DFT results

formula; symmetry; case; functional; remark; result
Si(100)-(2×1), with one H on each dimer atom; -; "band of the torsion of CH3 bonded to C (mixed with the skeletal bend at N bonded to two C and Hf; 2 modes per cell) at the reacting site after the step Si-H* + Hf(NEt2)4 → Si-Hf(NEt2)3* + HNEt2, 1.2 nm² cell"; DFT (PBEsol); "the product may have lower forms; less sure, as it couples to atoms that were held"; intensity-weighted mean harmonic frequency 294 cm⁻¹
β-Si3N4(0001) with 6.0 NH2/nm² and 6.0 NH/nm²; -; "band of the antisymmetric N-H stretch of weakly hydrogen-bonded NH2 bonded to Si (the lower in wavenumber of 2 such; 2 modes per cell) at the reacting site after the step N-H* + HfI4 → N-HfI3* + HI, 1.5 nm² supercell"; DFT (PBEsol); "such values missed their lab check in r2SCAN+rVV10; the product may have lower forms"; intensity-weighted mean harmonic frequency 3477 cm⁻¹
3C-silicon carbide; -; boron atom occupying a silicon lattice site next to a boron atom occupying a silicon lattice site, 3C polytype, charge 0, Cs symmetry, local vibrational mode: the highest of 4, mainly a stretch of C-B; r2SCAN meta-GGA; may lie within the host's longitudinal optical band; "mode frequency (harmonic) 975 cm⁻¹; harmonic wavenumber ω for the doubly ¹⁰B-substituted defect (¹¹B₂ → ¹⁰B₂) 998 cm⁻¹"
α-cristobalite SiO2(101) with 4.9 single silanols per nm²; -; "band of the Al-O stretch of OH bonded to Al and Hf (mixed with the Hf-O stretch of OH bonded to Al and Hf; Hf-O stretch of OH bonded to Hf and Si; one mode per cell) at the reacting site after the step Hf-O-H* + AlMe3 → Hf-O-AlMe2* + CH4 (earlier: HfCl4 binds at O-H and loses Cl as HCl, then H2O replaces the grafted group's Cl with OH, releasing HCl (three times)), 1.6 nm² cell"; rev-vdW-DF2; "such values missed their lab check in r2SCAN+rVV10; the product may have lower forms; less sure, as it couples to atoms that were held"; harmonic normal-mode frequency 421 cm⁻¹
hydroxylated monoclinic HfO2(-111), with 2.3 terminal OH and 2.3 bridging OH per nm²; -; band of the bend of OH bonded to Hf (one mode per cell) at the reacting site before the step O-H* + ZrCl4 → O-ZrCl3* + HCl, 1.3 nm² cell; rev-vdW-DF2; such values missed their lab check in r2SCAN+rVV10; harmonic normal-mode frequency 680 cm⁻¹
bare Ru(0001); -; "band of the rock of CH3 bonded to N (the highest in wavenumber of 3 such; one mode per cell) at the reacting site before the step NMe2* → NMe* + CH3* (earlier: NMe2 is adsorbed alone), 1.0 nm² cell"; rev-vdW-DF2; such values missed their lab check in r2SCAN+rVV10; harmonic normal-mode frequency 1168 cm⁻¹
CuAu-I ordered InGaAs2; P-4m2; Be on Ga's site next to a vacancy of As, In and Ga in alternate (001) planes (the real alloy is mostly random), charge 0, Cs symmetry, local vibrational mode: the 2nd highest of 3; PBEsol at r2SCAN's lattice; -; vibrational wavenumber in the harmonic approximation using a cell with 64 sites and a single k point 522 cm⁻¹
hydroxylated (-111) face of monoclinic-phase ZrO2 with bridge-bonded OH at an areal density of 4.5 nm⁻²; -; "band of the Hf-O stretch of O bonded to Hf and three Zr (mixed with the Zr-O stretch of O bonded to Hf and three Zr; Zr-O stretch of O bonded to Hf and Zr; one mode per cell) at the reacting site before the step O-HfCl3* + H2O → O-HfCl2(OH)* + HCl (earlier: HfCl4 binds at O-H and loses Cl as HCl), 1.3 nm² supercell"; DFT (PBEsol); "such values missed their lab check in r2SCAN+rVV10; less sure, as it couples to atoms that were held"; harmonic normal-mode frequency 521 cm⁻¹
3C-gallium phosphide; -; phosphorus vacancy defect next to the hydrogen interstitial, charge 0, C2v symmetry, local vibrational mode: the highest of 3; PBEsol at r2SCAN's lattice; "the cell may be too small; may depend on the cell's size and k-points; rough, as the stretch pulls hard on its neighbours"; mode frequency (harmonic) 852 cm⁻¹
germanium-I; -; substitutional arsenic atom next to a substitutional nitrogen atom, at the measured lattice, charge 0, C3v symmetry, local vibrational mode: the only one, 2-fold degenerate; DFT (PBEsol); -; vibrational wavenumber in the harmonic approximation using a cell with 64 sites and a single k point 572 cm⁻¹
GaN(10-10) (clean surface); -; band of the O-H stretch of weakly hydrogen-bonded OH bonded to Ga (one mode per cell) at the reacting site after the step H2O(g) → OH* + H* (at two bonded surface atoms (bare Ga and bare N)), 1.3 nm² supercell; rev-vdW-DF2; the product may have lower forms; harmonic normal-mode frequency 3615 cm⁻¹
adsorbate-free Mo(110); -; "band of the wag of NH2 bonded to two Mo (mixed with the twist of NH2 bonded to two Mo; the higher in wavenumber of 2 such; one mode per cell) at the reacting site after the step N2H4 → NH2* + NH2* (N2H4 dissociates at its N-N bond), 1.1 nm² supercell"; r2SCAN+rVV10; "such values missed their lab check in r2SCAN+rVV10; the product may have lower forms"; "harmonic normal-mode frequency 761 cm⁻¹; harmonic frequency of the deuterated isotopologue (D replacing H) 565 cm⁻¹"
InGaZnO4 (amorphous, surface OH: 6.9 nm⁻²); -; band of the Ga-O stretch of O bonded to Ga and Si (one mode per cell) at the reacting site after the step O-SiH2(NEt2)* + H2O → O-SiH2(OH)* + HNEt2 (earlier: SiH2(NEt2)2 binds at O-H and loses NEt2 as HNEt2), 1.2 nm² supercell; rev-vdW-DF2; "such values missed their lab check in r2SCAN+rVV10; one small patch, and a learned potential made the glass; the product may have lower forms"; harmonic normal-mode frequency 518 cm⁻¹
hydroxylated α-Al2O3(1-102) slab bearing 4.1 terminal and 4.1 bridged OH per square nanometer of surface; -; band of the antisymmetric deformation of CH3 bonded to Si (6 modes per cell) at the reacting site after the step O-H* + SiMe3(NMe2) → O-SiMe3* + HNMe2, 1.2 nm² supercell; DFT (PBEsol); "such values missed their lab check in r2SCAN+rVV10; the product may have lower forms"; intensity-weighted mean harmonic frequency 1392 cm⁻¹
adsorbate-free Ir(111); -; "band of the bend of CH bonded to two C and Ru (mixed with the rock of CH2 bonded to two C; the 4th highest in wavenumber of 5 such; 8 modes per cell) at the reacting site after the step Ru(EtCp)2 → C14H17Ru* + H* (Ru(EtCp)2 dissociates at a C-H bond of an ethyl's CH3), 1.0 nm² supercell"; rev-vdW-DF2; "such values missed their lab check in r2SCAN+rVV10; the product may have lower forms"; intensity-weighted mean harmonic frequency 871 cm⁻¹
zincblende gallium arsenide; -; selenium atom occupying an arsenic lattice site next to a silicon atom occupying an arsenic lattice site, charge 0, Cs symmetry, local vibrational mode: the highest of 3; PBEsol at r2SCAN's lattice; -; vibrational wavenumber in the harmonic approximation using a cell with 64 sites and a single k point 390 cm⁻¹
bare cubic bixbyite In2O3(111); -; band of the antisymmetric Mo-O stretch of O bonded to In and Mo (2 modes per cell) at the reacting site after the step MoO2Cl2 → MoO2Cl* + Cl*, 1.8 nm² supercell; rev-vdW-DF2; "such values missed their lab check in r2SCAN+rVV10; other bonds also changed, which the equation doesn't show; the product may have lower forms"; intensity-weighted mean harmonic frequency 853 cm⁻¹
adsorbate-free Al(111); -; band of the umbrella of CH3 bonded to Si (3 modes per cell) at the reacting site before the step SiMe3* → SiMe2* + Me* (earlier: SiMe3(NMe2) dissociates at its bond to NMe2), 1.1 nm² supercell; r2SCAN+rVV10; such values missed their lab check in r2SCAN+rVV10; "intensity-weighted mean harmonic frequency 1250 cm⁻¹; harmonic frequency of the deuterated isotopologue (D replacing H) 981 cm⁻¹"
hexagonal lanthana; P-3m1; fluorine atom occupying an oxygen lattice site next to a nitrogen atom occupying an oxygen lattice site, charge -2, at a 6-fold site of O and a 4-fold site of O, C1 symmetry, local vibrational mode: the only one; RPBE at r2SCAN's lattice; "its lab check passed, but had no case like this; may lie within the host's longitudinal optical band"; vibrational wavenumber in the harmonic approximation using a cell with 70 sites and a single k point 583 cm⁻¹